Calculated properties

crystal	space group	theory	isotropic shear modulus μ (Hill approximation) [GPa]	polycrystalline Young's modulus (Hill) [GPa]	elastic stiffness constant C11 [GPa]	elastic stiffness constant C12 [GPa]	elastic stiffness constant C13 [GPa]	elastic stiffness constant C33 [GPa]	lab value
NbZrC2	P4/nmm	SevenNet-l3i5 (machine-learned potential)	155.7	386.1	449.6	195.5	95.67	551.8	Zr0.5Nb0.5C (alloy, Fm-3m): Young's modulus 451 GPa (before irradiation)